r²SCAN+rVV10 predicts that a SrCaSb(001) slab in I4/mmm has an adsorption energy of CO by the try's functional of -0.68 eV.